1. the first transition state in the aqueous cleavage of the Ge-O bond of GeH3-OH by OH⁻, 3 further explicit waters, etchant at 1 mol/L, associative path; at this point: Ge-O forms and H transfer: ωB97M-V/SMD//B3LYP-D4 Wiberg bond index of the Ge–O bond to the leaving group 0.63, IAO partial charge of the central Ge 0.80 e, IAO partial charge of the leaving oxygen atom -0.94 e, Wiberg bond order of the Ge–O bond being formed 0.18